Relaxed structures from a DFT study of an O vacancy near the interface of amorphous ZrO2 on amorphous Al2O3

They can include metastable forms and reference structures, such as a clean host or a free molecule. Learned potentials proposed many of the starting structures, and made any amorphous part.

A periodic cell (Al52O157Zr40, charge +2), relaxed in r2SCAN:
249
Lattice="11 0 0 0 11 0 0 0 23.5601" pbc="T T T"
O 0.697 4.463 0.131
Zr 0.015 6.518 0.18
Al 3.231 7.08 0.154
Zr 4.598 2.205 0.436
O 7.134 7.273 0.434
Zr 1.102 9.435 0.4
O 9.596 3.048 0.505
O 3.706 5.349 0.545
O 2.305 0.112 0.575
Zr 8.096 1.765 0.821
O 10.112 8.268 1.058
Zr 8.062 8.914 1.071
Zr 4.496 9.934 1.094
O 1.662 7.504 1.275
O 8.624 10.922 1.359
O 4.381 7.707 1.453
O 7.418 4.974 1.602
O 0.847 1.909 1.662
O 6.327 9.785 1.798
Zr 5.327 5.724 1.901
O 4.316 1.024 2.004
O 4.979 3.613 2.005
O 10.214 5.834 2.115
Zr 0.001 3.768 2.167
O 0.76 9.789 2.393
O 6.947 1.562 2.582
O 3.33 9.822 2.743
Zr 2.085 0.563 2.774
O 1.613 4.283 3.078
Zr 10.646 8.028 3.071
O 8.511 8.93 3.124
Zr 2.995 7.889 3.315
Zr 8.287 5.324 3.41
O 3.942 6.088 3.403
O 6.645 6.69 3.367
Zr 7.426 10.752 3.504
Zr 5.188 2.331 3.601
O 9.493 3.582 3.579
O 1.258 7.041 3.923
O 3.324 1.52 4.147
O 9.092 0.73 4.192
O 6.942 3.89 4.209
O 9.39 6.939 4.399
O 0.986 0.731 4.47
O 6.035 9.545 4.48
Zr 2.656 4.947 4.623
O 4.401 3.856 4.699
Zr 7.45 7.924 4.878
Zr 8.375 2.487 5.033
O 10.906 8.946 4.972
O 6.51 1.395 5.141
O 3.443 8.339 5.227
Zr 10.421 10.821 5.52
O 8.456 9.682 5.628
O 1.802 3.361 5.659
O 7.522 5.955 5.686
Zr 2.357 1.39 5.992
Zr 5.825 4.726 5.963
Zr 10.894 7.133 6.076
O 1.584 5.894 6.161
Zr 4.788 9.448 6.193
O 10.063 1.968 6.293
O 10.182 5.16 6.302
O 4.163 0.422 6.383
O 4.151 5.869 6.433
O 7.69 3.442 6.715
O 6.515 8.302 6.68
O 1.322 10.844 6.778
O 4.857 3.246 7.189
Zr 0.732 4.102 7.218
Zr 5.812 1.435 7.444
Zr 8.485 5.241 7.539
O 1.106 8.072 7.458
O 7.826 0.802 7.636
Zr 2.892 6.901 7.643
O 9.363 7.333 7.646
Zr 7.84 9.686 7.582
O 9.954 10.444 7.58
O 1.61 2.313 7.966
O 6.424 5.315 7.952
O 3.778 8.74 8.001
O 5.856 10.369 7.959
Zr 9.585 1.603 8.268
O 10.008 3.735 8.441
O 1.588 5.418 8.533
Zr 0.772 9.862 8.455
Zr 5.109 4.238 8.999
O 4.079 1.065 9.059
O 6.231 2.46 9.199
O 4.096 6.061 9.407
O 8.426 9.32 9.511
O 0.029 0.734 9.551
O 8.59 5.596 9.571
Zr 4.354 10.055 9.572
Zr 2.254 1.762 9.836
O 2.223 10.439 9.832
O 3.263 3.597 9.883
Zr 9.474 7.463 9.914
O 0.079 8.716 10.048
O 8.959 2.167 10.14
O 5.822 8.514 10.167
O 2.301 7.405 10.316
Zr 2.151 5.334 10.479
Zr 9.603 4.073 10.613
O 0.807 3.759 10.673
O 5.865 10.981 10.739
Zr 5.508 1.925 11.046
O 5.634 4.085 11.042
O 10.636 6.095 11.104
Zr 4.509 7.273 11.061
Zr 7.317 9.649 11.2
Zr 10.175 0.877 11.477
O 3.715 9.111 11.459
O 3.682 1.491 11.637
O 8.469 7.872 11.613
Zr 1.587 8.962 11.556
O 1.241 1.499 11.816
O 8.232 0.359 11.998
O 8.275 4.505 12.155
O 3.275 5.89 12.197
O 6.18 6.595 12.216
O 10.148 2.756 12.305
Al 6.549 4.867 12.252
O 10.95 10.118 12.301
Al 0.838 3.251 12.398
O 6.358 2.072 12.917
Al 10.751 6.339 12.87
Al 2.588 1.27 13.011
O 1.149 7.468 13.037
Al 7.559 7.381 13.122
O 6.951 9.123 13.178
O 0.606 4.836 13.285
O 2.156 10.409 13.321
Al 8.07 1.36 13.546
O 2.215 3.03 13.557
O 9.098 6.381 13.726
Al 2.731 6.567 13.758
O 9.801 0.722 13.935
O 6.657 4.663 14.014
Al 0.324 10.65 14.039
Al 8.434 4.567 14.098
O 3.534 8.142 14.125
O 3.875 0.93 14.322
Al 5.525 1.623 14.411
O 8.655 2.833 14.476
Al 3.457 9.898 14.462
O 4.395 5.907 14.69
O 6.92 0.522 14.754
Al 6.832 9.739 14.828
O 1.035 1.179 14.916
Al 1.514 4.093 14.853
O 6.758 7.327 14.925
Al 10.267 2.092 15.087
Al 4.929 7.566 15.13
Al 5.471 4.709 15.279
O 2.014 5.811 15.274
O 5.131 9.538 15.377
O 10.814 9.632 15.396
O 5.204 2.964 15.511
O 10.871 3.781 15.547
Al 2.669 1.253 15.835
O 8.228 9.187 15.774
O 8.454 5.204 15.956
O 2.768 10.406 16.014
Al 8.22 7.306 16.06
O 2.358 3.019 16.345
O 10.016 7.052 16.436
O 9.68 1.207 16.522
Al 9.336 10.413 16.477
Al 10.267 5.174 16.607
Al 0.061 8.464 16.69
O 4.255 7.478 16.836
Al 2.547 6.467 16.894
O 4.41 1.004 17.036
O 5.872 4.962 17.037
Al 4.163 10.246 17.164
Al 5.322 2.495 17.256
O 7.139 2.776 17.441
Al 7.625 4.583 17.434
O 1.617 7.928 17.384
O 0.855 5.365 17.5
O 7.346 7.248 17.649
Al 8.45 1.636 17.691
O 7.913 10.973 17.73
Al 2.054 3.989 17.8
O 10.29 9.68 17.81
O 3.268 5.3 18.047
Al 5.612 7.702 17.991
O 9.585 4.386 18.105
O 5.515 9.484 18.145
O 2.901 10.146 18.523
O 4.479 3.204 18.631
Al 4.986 4.991 18.664
Al 2.086 8.644 18.934
Al 6.963 10.168 18.939
O 1.043 3.543 19.147
O 7.552 5.073 19.16
O 9.03 2.056 19.272
Al 10.987 5.104 19.286
O 5.34 6.641 19.343
Al 7.982 6.906 19.411
Al 10.636 10.378 19.395
O 9.747 6.755 19.615
O 0.845 0.63 19.668
O 7.691 8.788 19.717
Al 2.622 0.28 19.833
Al 8.731 3.809 19.77
O 0.625 8.993 19.862
O 1.105 6.236 20.143
O 6.643 0.392 20.238
O 3.032 7.913 20.191
O 2.749 1.955 20.266
Al 0.984 2.301 20.365
Al 3.982 3.187 20.468
O 5.319 4.473 20.49
O 9.411 10.815 20.545
Al 10.974 7.53 20.618
Al 8.193 1.284 20.699
O 10.157 4.226 20.749
O 7.738 3.029 21.025
Al 2.671 6.266 21.007
O 3.694 10.546 20.994
O 7.297 6.881 21.148
Al 5.716 6.073 21.225
O 2.925 4.459 21.283
Al 7.276 8.61 21.448
Al 5.294 0.233 21.507
Al 3.982 8.759 21.486
O 5.008 2.185 21.565
O 5.686 9.305 21.677
Al 6.308 3.452 21.87
O 4.305 6.915 21.945
O 0.436 2.385 22.056
O 0.037 8.018 22.306
Al 9.494 10.65 22.319
O 8.402 1.012 22.461
Al 10.305 3.824 22.561
O 6.348 5.06 22.635
O 1.931 6.301 22.649
O 8.426 9.278 22.581
O 9.39 5.468 22.954
O 0.062 10.938 23.028
Al 2.459 4.491 23.086
O 3.108 8.861 23.103
O 5.148 0.307 23.27
O 2.725 2.717 23.396
Al 1.234 1.493 23.493
O 6.528 2.68 23.503
Al 7.73 5.689 23.539

A periodic cell (Al52O157Zr40), relaxed in r2SCAN:
249
Lattice="11 0 0 0 11 0 0 0 23.5601" pbc="T T T"
O 0.688 4.502 0.123
Zr 0.006 6.552 0.149
Al 3.266 7.128 0.066
Zr 4.602 2.253 0.412
Zr 1.096 9.46 0.371
O 9.59 3.086 0.502
O 3.71 5.401 0.532
O 7.071 7.243 0.501
O 2.293 0.145 0.561
Zr 8.104 1.787 0.805
O 10.083 8.28 1.048
Zr 4.467 9.979 1.023
Zr 8.025 8.903 1.065
O 1.652 7.545 1.254
O 4.364 7.764 1.398
O 8.578 10.934 1.411
O 7.425 4.973 1.584
O 0.835 1.933 1.652
O 6.295 9.808 1.751
Zr 5.337 5.782 1.863
O 4.322 1.072 1.981
O 4.987 3.667 1.991
Zr 10.988 3.798 2.149
O 10.21 5.855 2.104
O 0.758 9.797 2.386
O 6.944 1.615 2.575
O 3.327 9.866 2.694
Zr 2.075 0.591 2.756
O 1.605 4.307 3.064
Zr 10.644 8.034 3.055
O 8.489 8.938 3.117
Zr 2.969 7.923 3.234
Zr 8.274 5.334 3.395
O 3.932 6.136 3.362
O 6.641 6.699 3.364
Zr 7.407 10.785 3.435
Zr 5.171 2.387 3.585
O 9.48 3.587 3.564
O 1.259 7.035 3.893
O 3.294 1.585 4.115
O 9.056 0.714 4.215
O 6.934 3.919 4.216
O 9.387 6.949 4.39
O 0.974 0.74 4.462
O 6.058 9.579 4.465
Zr 2.639 5.006 4.599
O 4.39 3.917 4.689
Zr 7.453 7.947 4.874
Zr 8.351 2.496 5.028
O 10.921 8.952 4.957
O 6.478 1.441 5.136
O 3.434 8.401 5.137
Zr 10.412 10.82 5.529
O 1.804 3.405 5.643
O 7.513 5.98 5.702
O 8.498 9.627 5.669
Zr 2.335 1.415 5.973
Zr 5.808 4.766 5.978
Zr 10.88 7.152 6.082
O 1.583 5.93 6.169
Zr 4.765 9.458 6.15
O 4.148 0.43 6.305
O 10.043 1.967 6.281
O 10.179 5.169 6.292
O 4.147 5.925 6.446
O 7.705 3.456 6.716
O 6.49 8.318 6.663
O 1.304 10.862 6.775
O 4.859 3.269 7.187
Zr 0.732 4.13 7.217
Zr 5.765 1.435 7.434
Zr 8.483 5.245 7.544
O 1.092 8.099 7.459
O 7.796 0.814 7.631
Zr 7.814 9.699 7.585
O 9.938 10.467 7.594
Zr 2.868 6.914 7.687
O 9.374 7.319 7.656
O 1.579 2.331 7.922
O 5.826 10.375 7.933
O 6.419 5.316 7.968
O 3.749 8.762 7.968
Zr 9.565 1.622 8.258
O 10.011 3.744 8.439
Zr 0.762 9.885 8.466
O 1.53 5.462 8.553
O 4.009 1.038 8.919
Zr 5.096 4.238 9.027
O 6.195 2.442 9.217
O 4.093 6.081 9.423
O 0.024 0.762 9.537
O 8.4 9.292 9.497
Zr 4.32 10.069 9.544
O 8.595 5.593 9.578
Zr 2.247 1.799 9.805
O 3.218 3.662 9.778
O 2.205 10.452 9.834
Zr 9.479 7.454 9.918
O 8.945 2.179 10.136
O 0.069 8.724 10.05
O 5.793 8.516 10.16
O 2.296 7.427 10.302
Zr 2.121 5.346 10.502
Zr 9.613 4.067 10.633
O 0.837 3.711 10.669
O 5.837 10.972 10.702
Zr 5.617 1.914 11.107
O 5.596 4.071 11.067
O 10.664 6.072 11.1
Zr 4.485 7.293 11.087
Zr 7.294 9.632 11.194
Zr 10.189 0.875 11.477
O 3.703 1.63 11.485
O 3.689 9.143 11.465
O 8.467 7.861 11.604
Zr 1.569 8.962 11.584
O 1.29 1.458 11.802
O 8.217 0.358 11.94
O 8.245 4.473 12.146
O 3.263 5.911 12.197
O 6.181 6.583 12.208
O 10.181 2.753 12.292
Al 6.523 4.851 12.28
O 10.934 10.11 12.293
Al 0.895 3.199 12.42
Al 2.739 1.223 12.94
O 6.453 2.114 12.946
Al 10.791 6.282 12.882
O 1.145 7.467 13.028
Al 7.565 7.361 13.123
O 0.707 4.801 13.236
O 6.973 9.112 13.17
O 2.104 10.459 13.395
Al 8.099 1.352 13.521
O 2.235 2.895 13.621
O 9.117 6.326 13.689
Al 2.75 6.567 13.803
O 4.231 0.632 13.856
O 9.807 0.749 13.86
O 6.621 4.637 14.041
Al 0.301 10.662 14.046
Al 8.406 4.567 14.132
O 3.563 8.173 14.116
Al 5.607 1.534 14.42
Al 3.572 9.985 14.412
O 8.64 2.835 14.462
O 7.022 0.475 14.726
O 4.381 5.87 14.658
Al 6.851 9.705 14.838
O 6.776 7.316 14.902
Al 1.58 4.03 14.974
O 0.84 1.183 15.073
Al 10.209 2.121 15.094
Al 4.913 7.535 15.174
Al 5.404 4.63 15.3
O 1.954 5.825 15.266
O 5.181 9.487 15.43
O 10.8 9.636 15.39
O 5.189 2.844 15.548
O 10.841 3.812 15.514
O 8.216 9.177 15.825
O 3.004 10.691 15.948
O 8.423 5.209 15.961
Al 8.193 7.309 16.084
Al 2.164 1.236 16.212
O 9.968 7.081 16.384
O 9.616 1.216 16.499
Al 9.305 10.417 16.537
Al 10.23 5.188 16.607
Al 0.044 8.454 16.68
O 4.308 7.384 16.843
Al 2.253 6.263 16.995
O 5.843 4.908 17.052
Al 4.337 10.268 17.15
O 5.232 0.741 17.349
Al 5.458 2.412 17.314
O 1.614 7.929 17.336
O 7.211 2.842 17.515
Al 7.626 4.647 17.492
O 0.699 5.514 17.539
Al 8.474 1.651 17.739
O 7.345 7.169 17.671
Al 2.442 3.416 17.844
O 10.33 9.694 17.81
O 7.995 10.969 17.803
O 2.451 1.571 17.879
Al 5.602 7.627 17.994
O 9.556 4.366 18.098
O 3.175 5.192 18.075
O 5.536 9.354 18.201
O 2.963 10.083 18.386
O 4.38 3.164 18.572
Al 4.885 4.976 18.625
Al 2.118 8.666 18.872
Al 6.9 10.209 18.91
O 1.131 3.546 19.112
Al 0.118 5.051 19.214
O 7.585 5.107 19.235
O 9.089 2.054 19.312
Al 2.657 0.509 19.434
O 5.295 6.586 19.354
Al 7.989 6.941 19.449
Al 10.666 10.378 19.412
O 9.722 6.833 19.648
O 0.826 0.641 19.699
O 7.662 8.825 19.711
Al 8.781 3.832 19.766
O 0.662 8.989 19.836
O 3.032 7.917 20.149
O 1.104 6.238 20.157
O 6.667 0.418 20.259
Al 0.957 2.313 20.367
O 5.314 4.432 20.44
O 2.708 1.992 20.453
Al 3.936 3.209 20.536
Al 10.988 7.548 20.59
O 9.422 10.788 20.565
Al 8.225 1.278 20.709
O 10.225 4.232 20.727
O 3.716 10.63 20.75
Al 2.672 6.304 20.988
O 7.801 3.042 21.051
Al 5.684 6.075 21.171
O 7.244 6.934 21.176
O 2.949 4.519 21.324
Al 5.239 0.288 21.432
Al 7.22 8.671 21.416
Al 3.936 8.875 21.374
O 5.024 2.219 21.568
O 5.636 9.357 21.692
Al 6.332 3.46 21.83
O 4.293 6.949 21.928
O 0.404 2.399 22.078
O 0.028 8.063 22.293
Al 9.487 10.62 22.317
O 8.414 0.999 22.48
Al 10.305 3.845 22.538
O 6.33 5.064 22.597
O 1.92 6.347 22.641
O 8.372 9.28 22.598
O 9.375 5.494 22.933
O 3.08 8.922 23.029
Al 2.453 4.541 23.094
O 0.023 10.952 23.068
O 5.075 0.355 23.213
O 2.719 2.769 23.421
Al 1.232 1.525 23.475
O 6.545 2.698 23.489
Al 7.708 5.697 23.508

A periodic cell (Al52O157Zr40, charge +1, net moment 1 μB), relaxed in r2SCAN:
249
Lattice="11 0 0 0 11 0 0 0 23.5601" pbc="T T T"
Zr 10.983 6.585 0.137
Al 3.188 7.136 0.139
O 0.678 4.547 0.154
Zr 4.611 2.217 0.408
Zr 1.104 9.495 0.41
O 2.311 0.17 0.583
O 9.57 3.136 0.555
O 3.648 5.416 0.557
Zr 8.119 1.797 0.823
O 10.116 8.326 1.048
Zr 8.088 9.012 1.058
Zr 4.512 9.946 1.084
O 1.648 7.55 1.263
O 4.379 7.735 1.422
O 8.649 10.945 1.357
O 7.368 5.285 1.493
O 0.854 1.974 1.69
O 6.337 9.813 1.81
Zr 5.24 5.719 1.907
O 4.325 1.061 1.998
O 4.971 3.649 1.98
O 10.193 5.909 2.107
Zr 0.007 3.849 2.171
O 0.768 9.824 2.405
O 6.946 1.592 2.566
O 3.329 9.855 2.716
Zr 2.097 0.611 2.779
O 1.599 4.349 3.121
Zr 10.616 8.061 3.071
O 8.514 8.961 3.123
Zr 8.258 5.404 3.34
Zr 2.956 7.935 3.306
O 3.904 6.138 3.419
O 6.602 6.769 3.372
O 9.465 3.666 3.548
Zr 7.414 10.791 3.542
Zr 5.191 2.365 3.593
O 1.223 7.086 3.957
O 9.101 0.801 4.137
O 6.92 3.956 4.146
O 3.331 1.56 4.15
O 9.362 6.957 4.389
O 0.978 0.79 4.455
O 6.005 9.583 4.478
O 4.397 3.897 4.696
Zr 2.653 4.991 4.673
Zr 7.429 7.956 4.87
Zr 8.362 2.549 4.988
O 10.848 8.98 4.977
O 6.52 1.427 5.096
O 3.418 8.415 5.185
Zr 10.396 10.88 5.494
O 8.394 9.798 5.587
O 1.803 3.404 5.691
O 7.497 5.994 5.681
Zr 2.344 1.425 5.996
Zr 5.809 4.771 5.974
Zr 10.905 7.159 6.069
O 1.591 5.926 6.213
Zr 4.765 9.481 6.19
O 10.003 1.977 6.284
O 10.195 5.18 6.315
O 4.14 0.456 6.39
O 4.134 5.912 6.465
O 7.668 3.487 6.673
O 6.507 8.341 6.67
O 1.29 10.87 6.731
O 4.848 3.289 7.208
Zr 0.739 4.143 7.272
Zr 5.771 1.481 7.519
Zr 8.473 5.26 7.522
O 1.098 8.105 7.456
O 9.347 7.352 7.611
Zr 7.816 9.742 7.564
O 9.922 10.486 7.555
O 7.788 0.85 7.708
Zr 2.87 6.916 7.733
O 5.836 10.39 7.946
O 1.574 2.314 7.96
O 6.416 5.346 7.952
O 3.759 8.767 7.996
Zr 9.57 1.63 8.278
Zr 0.752 9.92 8.426
O 10 3.742 8.45
O 1.551 5.452 8.605
Zr 5.086 4.297 9.033
O 4.119 1.125 9.053
O 6.255 2.534 9.228
O 4.108 6.127 9.449
O 8.391 9.295 9.471
O 10.988 0.74 9.555
O 8.587 5.597 9.551
Zr 4.339 10.101 9.554
O 3.225 3.673 9.829
Zr 9.471 7.466 9.845
O 2.207 10.515 9.758
Zr 2.212 1.845 9.872
O 0.069 8.723 9.983
O 8.987 2.198 10.188
O 5.789 8.539 10.202
O 2.278 7.416 10.345
Zr 9.608 4.087 10.641
Zr 2.089 5.331 10.596
O 0.862 3.628 10.684
O 5.868 10.983 10.725
O 10.661 6.046 11.014
Zr 5.528 1.922 11.059
O 5.534 4.074 11.077
Zr 4.44 7.348 11.132
Zr 7.314 9.621 11.185
O 3.646 9.226 11.411
Zr 10.187 0.945 11.509
Zr 1.533 9 11.503
O 3.648 1.597 11.565
O 8.494 7.83 11.558
O 1.26 1.431 11.848
O 8.216 0.362 11.924
O 8.166 4.457 12.127
O 3.337 5.906 12.201
O 6.172 6.607 12.224
O 10.883 10.101 12.241
Al 6.45 4.872 12.263
O 10.221 2.869 12.386
Al 0.944 3.246 12.537
Al 10.805 6.299 12.778
O 6.317 2.009 12.947
O 1.076 7.558 12.934
Al 2.704 1.085 12.975
O 1.002 4.989 13.021
Al 7.613 7.33 13.077
O 7.077 9.076 13.181
O 2.042 10.364 13.412
Al 7.974 1.279 13.477
O 9.15 6.27 13.635
Al 2.604 6.519 13.749
O 9.82 0.705 13.808
O 2.149 2.635 13.792
O 3.701 8.104 13.931
O 4.144 0.484 13.96
O 6.522 4.631 14.025
Al 0.272 10.559 13.996
Al 8.325 4.508 14.053
O 8.525 2.771 14.381
Al 3.509 9.848 14.409
Al 5.521 1.419 14.457
O 6.979 0.39 14.713
O 4.149 5.785 14.808
O 6.813 7.258 14.904
Al 6.94 9.619 14.856
Al 10.014 2.006 15.046
Al 4.93 7.454 15.1
O 0.802 0.954 15.29
Al 5.285 4.549 15.265
O 1.756 6.738 15.328
O 10.931 9.415 15.357
Al 1.595 2.671 15.486
O 5.058 2.795 15.502
O 10.921 3.492 15.526
O 5.255 9.378 15.45
O 8.362 9.099 15.82
O 8.496 5.049 15.887
Al 0.525 7.854 16.004
Al 8.276 7.234 16.072
O 2.904 10.222 16.067
O 9.316 1.061 16.33
O 10.068 6.883 16.302
Al 10.346 4.987 16.53
Al 9.547 10.274 16.543
O 4.3 7.391 16.824
Al 1.589 0.242 16.879
Al 2.583 6.438 16.942
O 5.868 4.862 16.968
Al 4.481 10.144 17
O 5.188 0.685 17.106
O 2.039 2.035 17.164
Al 5.368 2.357 17.253
O 7.159 2.691 17.39
Al 7.63 4.468 17.351
O 0.916 5.271 17.407
O 1.607 7.893 17.471
O 10.984 10.592 17.648
Al 8.325 1.414 17.699
O 7.379 7.197 17.65
Al 2.099 3.821 17.802
Al 5.631 7.601 17.982
O 8.202 10.658 17.978
O 9.649 4.337 18.079
O 3.292 5.213 18.066
O 5.523 9.339 18.276
O 2.583 10.415 18.457
O 4.502 3.094 18.61
Al 5.014 4.89 18.612
Al 1.927 8.784 18.907
O 7.549 4.984 19.065
Al 7.005 10.003 19.09
O 8.979 2.007 19.208
O 1.096 3.643 19.243
Al 10.998 5.122 19.246
O 5.338 6.552 19.328
Al 7.951 6.814 19.438
Al 10.657 10.622 19.397
O 9.711 6.666 19.597
Al 8.756 3.763 19.701
O 0.379 9.043 19.73
Al 2.595 0.404 19.921
O 7.669 8.623 19.915
O 0.836 0.734 20.019
O 1.067 6.298 20.111
O 2.921 8.063 20.163
O 6.666 0.36 20.256
O 2.746 2.046 20.4
O 5.357 4.411 20.446
Al 0.995 2.457 20.499
Al 4.009 3.209 20.487
O 9.386 10.863 20.544
Al 10.885 7.569 20.554
Al 8.185 1.289 20.695
O 10.153 4.174 20.744
O 3.748 10.576 20.919
O 7.747 3.042 21.003
Al 2.624 6.34 20.962
Al 5.626 6.023 21.174
O 7.292 6.664 21.177
O 2.958 4.532 21.292
Al 3.969 8.797 21.444
Al 5.338 0.203 21.504
O 5.029 2.188 21.597
Al 7.251 8.4 21.727
O 5.682 9.276 21.709
Al 6.325 3.449 21.871
O 4.25 6.949 21.856
O 0.433 2.487 22.176
O 10.99 8.052 22.251
Al 9.525 10.709 22.294
O 8.449 1.086 22.47
Al 10.259 3.881 22.584
O 1.9 6.36 22.622
O 8.457 9.383 22.589
O 6.182 5.048 22.671
O 9.352 5.523 22.923
Al 2.441 4.549 23.072
O 3.092 8.909 23.079
O 0.072 10.994 23.05
O 5.159 0.314 23.265
Al 7.635 5.838 23.334
O 2.74 2.783 23.421
Al 1.243 1.557 23.531
O 6.557 2.704 23.518
O 7.145 7.534 23.536

A periodic cell (Al52O157Zr40, charge +2), relaxed in r2SCAN:
249
Lattice="11 0 0 0 11 0 0 0 23.5601" pbc="T T T"
O 0.744 4.482 0.213
Zr 0.06 6.513 0.247
Al 3.244 7.089 0.178
Zr 1.138 9.453 0.323
Zr 4.658 2.152 0.358
O 2.371 0.12 0.535
O 9.607 3.126 0.585
O 3.699 5.361 0.58
Zr 8.167 1.779 0.776
O 8.901 10.897 0.888
Zr 8.136 9.003 1.003
O 10.098 8.223 1.078
Zr 4.566 9.906 1.104
O 1.703 7.528 1.318
O 7.43 5.273 1.472
O 4.439 7.673 1.467
O 0.898 1.926 1.624
O 6.434 9.872 1.78
O 4.396 0.97 1.95
O 5.029 3.573 1.945
Zr 5.301 5.66 1.918
O 10.279 5.804 2.137
Zr 0.07 3.77 2.218
O 0.742 9.863 2.317
O 7.024 1.49 2.479
Zr 2.11 0.534 2.685
O 3.333 9.764 2.719
Zr 10.659 8.142 3.074
O 8.558 9.023 3.086
O 1.596 4.159 3.338
Zr 8.334 5.386 3.312
O 6.641 6.752 3.336
O 3.922 6.005 3.446
Zr 3.032 7.84 3.366
Zr 5.278 2.277 3.514
O 9.508 3.639 3.56
Zr 7.402 10.755 3.634
O 9.158 0.795 4.033
O 1.236 7.139 3.996
O 3.406 1.425 4.062
O 6.949 3.908 4.057
O 9.413 6.979 4.348
O 1.027 0.774 4.388
O 5.981 9.5 4.448
O 4.451 3.707 4.704
Zr 2.766 4.831 4.791
Zr 7.47 7.924 4.832
O 6.609 1.345 5.002
Zr 8.423 2.519 4.966
O 10.852 9.016 4.976
O 3.487 8.283 5.285
Zr 10.415 10.931 5.436
O 8.352 9.861 5.52
O 7.58 5.954 5.57
Zr 2.472 1.339 5.843
Zr 5.918 4.667 5.874
Zr 10.983 7.123 6.005
O 2.002 3.288 6.095
O 1.641 5.851 6.211
Zr 4.841 9.454 6.216
O 9.975 1.929 6.274
O 10.265 5.152 6.324
O 4.227 0.429 6.414
O 4.176 5.782 6.354
O 7.706 3.518 6.593
O 6.587 8.321 6.652
O 1.304 10.987 6.752
O 5.037 3.231 7.165
O 1.188 8.114 7.329
Zr 0.707 4.187 7.45
O 9.928 10.436 7.447
Zr 8.49 5.3 7.483
Zr 7.869 9.767 7.539
Zr 2.981 6.917 7.565
O 9.406 7.328 7.593
Zr 5.846 1.457 7.676
O 7.838 0.864 7.781
O 6.432 5.404 7.798
O 3.835 8.738 7.98
O 5.88 10.338 7.988
Zr 0.708 9.856 8.335
Zr 9.728 1.607 8.36
O 0.898 2.33 8.457
O 9.832 3.867 8.502
O 1.405 5.648 8.691
Zr 5.169 4.357 8.933
O 4.172 1.129 9.136
O 6.314 2.628 9.325
O 3.239 3.663 9.256
O 4.063 6.125 9.268
O 8.366 5.69 9.538
O 8.33 9.226 9.462
Zr 4.335 10.06 9.572
O 2.182 10.487 9.597
O 10.632 0.305 9.675
Zr 9.422 7.444 9.835
Zr 2.298 1.917 9.918
O 0.134 8.553 9.891
O 9.005 2.167 10.218
Zr 2.485 5.362 10.401
O 5.668 8.603 10.453
Zr 9.268 4.144 10.644
O 2.501 7.568 10.624
O 5.947 0.069 10.684
Zr 5.463 1.967 11.11
O 1.661 3.68 11.137
O 5.247 4.146 11.083
O 10.44 5.882 11.067
Zr 7.343 9.695 11.204
Zr 1.443 9.205 11.387
O 3.563 9.623 11.542
Zr 10.188 0.994 11.576
O 1.273 1.096 11.637
O 3.601 1.768 11.638
O 8.465 7.841 11.588
Zr 4.316 7.689 11.677
O 7.88 4.368 12.128
O 8.2 0.443 12.152
O 10.349 3.092 12.175
O 10.641 9.951 12.238
Al 6.182 4.873 12.323
O 3.219 5.907 12.346
O 6.063 6.613 12.316
Al 0.941 3.586 12.722
Al 10.562 6.39 12.743
O 0.846 7.641 12.817
Al 2.575 1.086 12.934
O 6.028 2.066 13.077
Al 7.518 7.347 13.068
O 7.008 9.103 13.162
O 0.757 5.204 13.447
O 1.907 10.325 13.429
Al 7.618 1.439 13.475
O 8.959 6.248 13.615
Al 2.089 6.487 13.586
O 3.923 8.166 13.728
O 10.374 0.88 13.814
O 1.915 2.568 13.841
Al 0.184 10.321 13.894
O 3.975 0.495 13.977
Al 8.185 4.54 14.063
O 6.387 4.657 14.09
O 8.516 2.772 14.248
Al 3.434 9.825 14.298
O 6.898 0.451 14.778
Al 5.293 1.338 14.769
Al 6.952 9.673 14.823
O 6.793 7.252 14.899
Al 9.91 2.018 15.048
Al 4.959 7.518 15.11
O 4.035 5.868 15.194
O 1.877 7.123 15.195
Al 5.225 4.612 15.385
O 5.305 9.407 15.4
O 4.851 2.912 15.507
O 0.111 9.459 15.478
Al 1.495 2.534 15.573
O 10.882 3.389 15.614
O 8.404 9.087 15.712
O 1.069 0.931 15.93
O 8.503 5.055 15.877
Al 8.278 7.192 16.022
O 2.861 9.822 15.979
Al 0.537 7.808 16.068
O 10.083 6.861 16.245
O 9.302 0.972 16.273
Al 10.432 4.992 16.528
O 4.74 0.727 16.7
Al 2.811 6.529 16.687
Al 9.356 10.242 16.68
Al 1.35 10.46 16.753
O 2.6 2.92 16.877
O 1.203 5.286 16.872
O 4.362 7.649 16.865
Al 4.407 9.991 16.903
O 5.856 5.011 17.004
Al 4.291 2.35 17.112
O 7.314 2.784 17.223
Al 7.533 4.483 17.272
O 1.598 7.833 17.51
Al 8.295 1.473 17.626
O 7.444 7.277 17.622
O 10.756 10.227 17.771
Al 2.119 4.242 17.935
O 8.027 10.723 17.905
Al 5.715 7.701 18.021
O 3.381 5.459 18.127
O 9.891 4.519 18.165
O 5.51 9.464 18.262
O 2.481 10.293 18.385
O 4.497 3.164 18.645
Al 5.079 4.948 18.652
O 7.631 5.011 18.98
Al 1.947 8.64 18.984
O 9.052 1.98 19.133
Al 6.971 10.046 19.119
O 1.116 3.829 19.284
O 5.504 6.614 19.356
Al 7.949 6.825 19.434
Al 10.644 10.556 19.504
Al 8.745 3.719 19.601
Al 10.853 5.198 19.554
Al 2.532 0.342 19.841
O 9.709 6.745 19.78
O 0.796 0.799 19.864
O 7.623 8.624 19.865
O 0.515 9.071 19.933
O 2.76 2.014 20.24
O 1.059 6.339 20.206
O 3.009 7.965 20.177
O 6.655 0.379 20.265
Al 1.026 2.487 20.421
Al 4.011 3.201 20.465
O 5.348 4.451 20.452
Al 8.214 1.287 20.628
O 9.359 10.832 20.597
Al 10.91 7.635 20.724
O 7.648 3.011 20.811
O 10.063 4.128 20.795
O 3.704 10.538 20.861
Al 2.664 6.298 21.009
Al 5.686 6.028 21.208
O 7.357 6.659 21.203
O 2.955 4.487 21.295
Al 5.302 0.188 21.458
Al 3.995 8.757 21.455
O 5.002 2.183 21.584
Al 7.266 8.403 21.686
O 5.69 9.262 21.651
Al 6.341 3.428 21.828
O 4.294 6.906 21.903
O 0.509 2.514 22.12
O 8.532 1.255 22.375
O 0.143 8.078 22.403
O 8.512 9.318 22.504
Al 9.478 10.777 22.457
Al 10.3 3.844 22.625
O 6.258 5.018 22.659
O 1.949 6.301 22.671
O 9.434 5.523 22.944
O 0.183 10.993 22.922
Al 2.486 4.496 23.094
O 3.15 8.857 23.097
O 5.16 0.249 23.216
Al 7.696 5.848 23.308
O 2.791 2.729 23.396
Al 1.292 1.509 23.459
O 6.595 2.659 23.458
O 7.158 7.533 23.536
